Calculated properties

At the SevenNet-0 (machine-learned potential) level, Ni8GeSi7 (Pm) (+3% biaxial strain in the (100) plane, other dimensions held) shows an E_strained − E_unstrained of 19.60 meV per atom and a mean in-plane stress σ∥ (positive = tensile) of 7.809 GPa.

At the PBEsol level, KH2PO3S (Cm) (+1% biaxial strain in the (100) plane) shows an E_strained − E_unstrained of 0.162 meV per atom and a mean in-plane stress σ∥ (positive = tensile) of 0.389 GPa.

According to GFN1-xTB (tight binding), monoclinic SnSiGe2 (Cm, No. 8) (ε_biax = +1% in the (001) plane) has an E_strained − E_unstrained of 1.654 meV per atom and a mean in-plane stress σ∥ (positive = tensile) of 1.052 GPa.

At the MACE-MPA-0 (machine-learned potential) level, rhombohedral double perovskite Ba2BiSbO6 (ε_biax = +0.8% in the (10-10) plane) shows an E_strained − E_unstrained of 0.409 meV per atom and a mean in-plane stress σ∥ (positive = tensile) of 0.657 GPa.

According to CHGNet 0.3.0 (machine-learned potential), a nanosheet of germanium diselenide (GeSe2) (isotropic in-plane strain of +1.6%) has an E_strained − E_unstrained of 1.712 meV per atom and an avg. in-plane σ2D (tension > 0) of 0.263 N/m.

At the GFN1-xTB (tight binding) level, Ti2CN (Pmm2) (+1.6% uniaxial strain along [010], other dimensions held) shows an E_strained − E_unstrained of 3.080 meV per atom and a stress along the uniaxial loading direction (positive for tension) of 5.737 GPa.

At the WC level, tetragonal ZrNbN2 (I41/amd, No. 141) (ε_biax = +3% in the (001) plane) (remark: doubtful: it includes the strain energy of another functional's geometry) shows an E_strained − E_unstrained of 22.80 meV per atom.

At the MACE-MPA-0 (machine-learned potential) level, monoclinic YLuSi2O7 (C2, No. 5) (uniaxially strained by +0.75% along [010]) shows an E_strained − E_unstrained of 0.272 meV per atom and a stress along the uniaxial loading direction (positive for tension) of 0.894 GPa.